Simulation summary

r2SCAN predicts that the Ba2TiSi2O8 (100) surface (No. 100) has an E_vac − E_VBM of 5.90 eV.
HSE06+D3 predicts that Ca2TeI2 (No. 166) has a computed E_g (direct) of 4.16 eV, a calculated density of 4.38 g/cm^3 and an energy above the convex hull of competing phases of 4 meV atom⁻¹.